Simulation summary

r2SCAN predicts that MoRhP [No. 189] (remark: doubtful) has an electrical resistivity at 300 K of 88 micro-ohm cm.
r2SCAN+rVV10+SOC gives W2MoRu [No. 225] a ΔHf of 0.2 eV atom⁻¹.
PBEsol predicts that RbNaSe [P4/nmm] has a ΔHf of -1.1 eV atom⁻¹.
r2SCAN+SOC gives YZn2Ga2 [No. 139] (at 4.5 GPa) an electronic density of states near the Fermi level (within about 0.2 eV) of 0.220 states/eV per atom.
B3PW91 predicts that RbZnInBr6 [No. 149] has a calculated min. direct gap of 4.243 eV.
PBEsol gives Li2TlAs [Fm-3m] (remark: without LO-TO splitting) a highest optical phonon frequency at Γ of 273 cm-1.
MACE-MPA-0 (machine-learned potential) predicts that SrLaRu [Cmcm] has a ΔHf of 0.0 eV atom⁻¹.
PET-OMAD-S (machine-learned potential) predicts that WRu5 [No. 189] has a GH of 156.9 GPa, a Young's modulus (Voigt–Reuss–Hill average) of 404.6 GPa, an elastic modulus C11 of 524.9 GPa, an elastic modulus C12 of 215.8 GPa, an elastic modulus C13 of 202.5 GPa and an elastic modulus C33 of 592.0 GPa.
r2SCAN+D3(BJ) predicts that BaCu2O2 [No. 141] (+6.75% shear strain between [001] and [100]) (remark: without LO-TO splitting) has a highest optical phonon frequency at Γ of 618 cm-1.
HSE06 gives Sr4N2HCl [No. 166] a me* of 0.78 m_e.
r2SCAN+D3(BJ) predicts that HHgCl3 [No. 2] (at 3 GPa) has a minimum optical phonon frequency ω_min at the Γ point (imaginary modes negative) of 21.98 cm-1.
optB88-vdW gives InGa4Bi5 [I-4m2] a ΔHf of 0.0 eV atom⁻¹.
PET-OMat-S+D3(BJ) (machine-learned potential) gives KAg2PSe4 [No. 121] a V/N of 25 Å³/atom.
PBEsol predicts that L12 ZnPt3 [Pm-3m] (remark: without LO-TO splitting) has a highest optical phonon frequency at Γ of 199 cm-1.
PBEsol gives ScAgO2 [No. 194] (at 8 GPa) a minimum optical phonon frequency ω_min at the Γ point (imaginary modes negative) of 12.35 cm-1.
r2SCAN+rVV10 gives Ti3RePt2 [P4/mmm] a V/N of 15 Å³/atom.